Simulation summary

1. Ir5Rh4Co (P4/mmm): DFT-PBEsol net magnetic moment μ 0.14 μB per atom
2. FeCo$_4$Ni (P3m1, no. 156), (11$\bar{2}$0) face, film thickness 3.7 Å: HSE12 (remark: doubtful: the cells may differ in a second way, such as a distortion that only some of them made, so their differences needn't come from the stated change) net magnetic moment μ 2.02 μB per atom
3. L12 TmIn$_3$: PBEsol+U net magnetic moment μ 0.28 μB per atom
4. CaCo$_2$B$_2$N (I4/mmm, no. 139), (100) face, film thickness 6.9 Å: HSE12s net magnetic moment μ 0.57 μB per atom
5. Hf$_3$VS$_4$Se$_4$ (Pm, no. 6): r²SCAN+D3(BJ) net magnetic moment μ 0.09 μB per atom
6. Na$_3$ErCl$_6$ (P2$_1$/c, no. 14), (010) face, film thickness 3.6 Å: r²SCAN+SOC net magnetic moment μ 0.30 μB per atom
7. MnAg3S4 (I-42m), (100) surface, 14.0 Å film: DFT-r2SCAN net magnetic moment μ 0.25 μB per atom
8. inverse Heusler Mn$_2$CoSi: DFT-PBEsol net magnetic moment μ 0.75 μB per atom
9. MnNi$_3$Ga (C2/c, no. 15), (110) face, film thickness 7.8 Å: DFT-HSE06 net magnetic moment μ 1.16 μB per atom
10. NpPt (Cmcm, no. 63): DFT-PBEsol net magnetic moment μ 1.95 μB per atom
11. TaWIr3Co3 (Amm2): DFT-PBEsol net magnetic moment μ 0.00 μB per atom
12. RuIn$_3$, (100)-oriented film, about 10 Å thick, with thallium in place of the outermost indium: vdW-DF net magnetic moment μ 0.04 μB per atom
13. PtNi$_2$Cu$_3$ (P$\bar{6}$m2, no. 187), (11$\bar{2}$0) face, film thickness 5.2 Å: HISS (remark: doubtful) net magnetic moment μ 0.32 μB per atom
14. Fe2Pd5 (C2/c): DFT-PBEsol net magnetic moment μ 1.13 μB per atom
15. PtNi$_2$ (C2/m, no. 12), (100) face, film thickness 15.4 Å: N12 net magnetic moment μ 0.55 μB per atom
16. CuCo$_2$As$_2$O$_8$ (P$\bar{1}$, no. 2): DFT-r2SCAN net magnetic moment μ 0.54 μB per atom
17. CsVSe$_2$ (C2/c, no. 15): DFT-r2SCAN net magnetic moment μ 0.50 μB per atom
18. Hf$_2$TiGa$_2$ (P4/mbm, no. 127): DFT-HSE06 net magnetic moment μ 0.46 μB per atom
19. ScMnGe (P-62m), (10-10) surface, 5.6 Å film: DFT-PBEsol net magnetic moment μ 0.93 μB per atom
20. HfTaV (P3m1): vdW-DF2 net magnetic moment μ 0.14 μB per atom
21. MnCu$_3$N (Pm$\bar{3}$m, no. 221): HSE12s net magnetic moment μ 1.08 μB per atom
22. Pd5Ni2 (I4/mmm): r²SCAN+SOC net magnetic moment μ 0.45 μB per atom
23. NaTbSe$_2$ (R$\bar{3}$m, no. 166), (11$\bar{2}$0) face, film thickness 8.2 Å: DFT-HSE06 net magnetic moment μ 1.50 μB per atom
24. HfTa$_2$Nb$_2$, (0001)-oriented film, roughly 10 angstroms thick, using the ordered phase's crystallographic axes, outermost tantalum atoms replaced by vanadium: DFT-r2SCAN net magnetic moment μ 0.36 μB per atom